{"formula": "the reaction Co(tmeda)Cl* + Al(C2H5)3Cl* → Co(tmeda)(C2H5)Cl* + Al(C2H5)2Cl* on Al/Co-terminated CoAl(110)", "case": "tmeda: tetramethylethylenediamine", "xc": "harmonic transition-state theory on rev-vdW-DF2", "remark": "this method missed its lab check on barriers; the program warned about an electronic state; only an estimate, as no saddle converged", "log10 of the forward rate coefficient in s⁻¹ per surface site at 200 °C, for unit coverages of the reactants": -10.5, "log10 of the forward rate coefficient in s⁻¹ per surface site at 300 °C, for unit coverages of the reactants": -6.4, "log10 of the forward rate coefficient in s⁻¹ per surface site at 400 °C, for unit coverages of the reactants": -3.5, "log10 of the reverse rate coefficient in s⁻¹ per surface site at 300 °C, for unit coverages of the reacting species": -5.1}